Compound	Case	Theory	Remark	Result
amorphous Ga-Zn mixed oxide with a molar Ga-to-Zn ratio of 1:5	O atom (bonded to 4 Zn; to 5 Zn without the defect; 1.98 Å from the defect) at an O vacancy (charge +2; the missing O was bonded to 4 Zn; nearest metals Zn at 2.0 Å, Zn at 2.2 Å, Zn at 2.6 Å, Zn at 2.9 Å and Zn at 3.3 Å)	HSE06 on r2SCAN geometries	such values missed their lab check; a learned potential made the glass	quadrupole coupling C_Q of ¹⁷O 2.05 MHz
a-In–Ga–Zn–O with cation ratio In:Ga:Zn = 5:1:3	O atom (bonded to 1 In, 1 Ga and 1 Zn at 1.82 to 2.17 Å) (the lower in coupling of 2 such), no defects, quench #6	HSE06 on r2SCAN geometries	such values missed their lab check; a learned potential made the glass	quadrupole coupling C_Q of ¹⁷O 5.63 MHz
amorphous In-Ga mixed oxide with a molar In-to-Ga ratio of 1:5	O atom (bonded to 2 In and 2 Ga; 2.68 Å from the defect) at interstitial H (charge +1; as a hydroxyl; nearest metals Ga at 2.3 Å, In at 2.4 Å, Ga at 2.5 Å, In at 2.7 Å and Ga at 2.8 Å)	LAK on r2SCAN geometries	such values missed their lab check; a learned potential made the glass	quadrupole coupling C_Q of ¹⁷O -1.98 MHz
a-In–Ga–Zn–O with cation ratio In:Ga:Zn = 2:3:1	O atom (bonded to 2 In, 1 Ga and 1 Zn; 3.53 Å from the defect) at an O vacancy with one H 2.1 Å away (charge -1; as H on metal; the missing O was bonded to 1 In and 2 Ga; the metals nearest to the vacant site are Ga at 1.6 Å, Ga at 1.6 Å, In at 2.3 Å, Ga at 3.5 Å and Ga at 3.8 Å)	HSE06 on r2SCAN geometries	such values missed their lab check; a learned potential made the glass; metals trap two of the electrons, and in HSE06 such forms are almost never as stable as charge +1	quadrupole coupling C_Q of ¹⁷O -2.53 MHz
a-In–Ga–Zn–O with cation ratio In:Ga:Zn = 10:1:1	O atom (bonded to 3 In at 2.05 to 2.12 Å), no defects, quench #5	DFT-r2SCAN	such values missed their lab check; a learned potential made the glass	quadrupole coupling C_Q of ¹⁷O 4.29 MHz; field-gradient asymmetry η 0.65
amorphous In-Ga-Zn oxide (In:Ga:Zn = 2:1:3)	O atom (neighbours Zn at 1.92 Å (which has 4 O), Zn at 2.00 Å (4 O), Zn at 2.16 Å (4 O), In at 2.16 Å (5 O); 2.33 Å from the defect) at an O vacancy holding one H (charge +1; as H on metal; the missing O was bonded to 3 In and 1 Zn; nearest metals In at 2.0 Å, Zn at 2.3 Å, In at 2.4 Å, In at 2.5 Å and Zn at 2.8 Å)	LAK on r2SCAN geometries	such values missed their lab check; a learned potential made the glass	quadrupole coupling C_Q of ¹⁷O 1.54 MHz; field-gradient asymmetry η 0.61
amorphous In-Ga mixed oxide with a molar In-to-Ga ratio of 1:2	O atom (neighbours Ga at 1.83 Å (which has 4 O), Ga at 1.85 Å (4 O), In at 2.53 Å (6 O); 2.79 Å from the defect) at an O vacancy (charge +2; the missing O was bonded to 1 In and 3 Ga; nearest metals Ga at 1.8 Å, Ga at 2.3 Å, In at 2.8 Å, Ga at 3.2 Å and Ga at 3.5 Å)	DFT-r2SCAN	such values missed their lab check; a learned potential made the glass	quadrupole coupling C_Q of ¹⁷O 5.00 MHz; field-gradient asymmetry η 0.39
amorphous In-Zn mixed oxide with a molar In-to-Zn ratio of 5:1	O atom (bonded to 4 In; 2.81 Å from the defect) at interstitial H (charge -1; as H on metal; nearest metals In at 1.8 Å, In at 2.3 Å, In at 2.5 Å, In at 3.1 Å and In at 3.1 Å)	HSE06 on r2SCAN geometries	such values missed their lab check; a learned potential made the glass; usually not the lowest form at this charge; includes a lasting rearrangement of the glass; the sign means little, as η is near 1	quadrupole coupling C_Q of ¹⁷O 2.53 MHz